Simulation summary

Formula  Space group  Method  Remark  Result
InZnAgTa  P4mm  DFT-r2SCAN  without LO-TO splitting  highest optical phonon frequency at Γ 198 1/cm
Nb3Rh  Pm-3n  DFT-r2SCAN  -  E_f -0.32 eV per atom
GaB₃N₃As  R3m  r²SCAN+rVV10  -  calculated band gap E_g 0.00 eV
Al₂CuTi  P4/mmm  RPA@r²SCAN  -  E_f -0.38 eV per atom